Al1 I2 Pd3 Y2 (I4̄m2)
functional: PBE+D3(BJ)
density of states within about 0.2 eV of the Fermi level: 0.404 states/eV per atom

H2 In1 N1 Pb1 (P6̄m2), on the lattice of CaInNH2
functional: rev-vdW-DF2
remark: doubtful
density of states within about 0.2 eV of the Fermi level: 0.115 states/eV per atom

Nb2 W1 (P3̄m1)
functional: DFT-LDA
density of states within about 0.2 eV of the Fermi level: 0.837 states/eV per atom

B2 Hf1 V1 (Pmn2₁)
functional: DFT (PBE)
density of states within about 0.2 eV of the Fermi level: 0.412 states/eV per atom

C5 Si4 Ta1 (P3m1), +0.75% biaxial strain in the (0001) plane
functional: rev-vdW-DF2
density of states within about 0.2 eV of the Fermi level: 0.265 states/eV per atom

As1 Nb1 P1 Ta1 (Imm2), -3% biaxial strain in the (010) plane
functional: DFT (PBEsol)
density of states within about 0.2 eV of the Fermi level: 0.148 states/eV per atom
energy relative to the unstrained cell: 26.66 meV/atom
mean in-plane stress, positive in tension: -8.812 GPa

Ag1 Mn1 O2 (Cmcm), +2% biaxial strain in the (001) plane
functional: DFT (PBEsol)
remark: doubtful
density of states within about 0.2 eV of the Fermi level: 0.152 states/eV per atom
spin polarisation near the Fermi level: 79.96 %

Ge1 Si1 Ti1 Zr1 (Pm), at 8 GPa
functional: DFT (PBE)
density of states within about 0.2 eV of the Fermi level: 0.487 states/eV per atom